## hcp Ba (P63/mmc), started as hcp
PBEsol results
remark: doubtful
mean Fermi velocity: 2.540 10⁵ m/s
Poisson's ratio (Hill average): 0.290
longitudinal speed of sound in a polycrystal: 1.885 km/s
transverse speed of sound in a polycrystal: 1.025 km/s
elastic Debye temperature: 88.13 K
experiment: Ba (Im-3m): transverse speed of sound = 1160 m/s (295 K), Debye temperature = 110 K (low temperature); Ba (bcc (A2), Im-3m): Poisson's ratio = 0.276; Ba (bcc, Im-3m): longitudinal speed of sound = 2.08 km/s (293 K)